DFT results

amorphous phase of InGaZnO4 (3 K/ps quench), O atom (bonded to 1 In, 2 Ga and 1 Zn; 2.63 Å from the defect) at interstitial H (charge -1; as a hydroxyl; nearest metals Ga at 2.4 Å, Ga at 2.4 Å, In at 2.6 Å, In at 2.7 Å and In at 2.9 Å) by DFT (r2SCAN) (remark: not checked against measurements; a learned potential made the glass; metals trap two of the electrons, and in HSE06 such forms are almost never as stable as charge +1; without the cell's charged background, about 0.2 eV higher per unit of positive charge; with the core hole its sign may differ) => initial-state O 1s binding-energy shift (relative to its element's mean in the defect-free film) -0.15 eV, initial-state O 1s binding-energy shift (relative to the same atom without the defect) -0.13 eV